Calculated properties

We ran r²SCAN+rVV10 on cubic TiW(110) [bcc (110)] deposited on tetragonal ZnF2(100) and found that its shortest distance across is 2.00 Å and its interface dipole is -0.956 eV. When tetragonal KrF2(112) deposited on tetragonal Pb2ZrTiO6(100) [perovskite (110)] is calculated with r²SCAN+rVV10, the shortest distance across is 1.97 Å.